Simulation summary

| crystal | functional | remark | barrier height Φ_Bn [eV] | barrier height Φ_Bp [eV] |
|---|---|---|---|---|
| Cu3TaS4 (110) contacted by Co2MnSi (110) | r²SCAN+rVV10 with HSE06 band edges | this method failed a lab check: a barrier's change between two metals on one substrate | 1.36 | 1.49 |
| Hf2Si on Si(111), with segregated In | r²SCAN with HSE06 band edges | this method failed its lab check | 0.54 | 0.58 |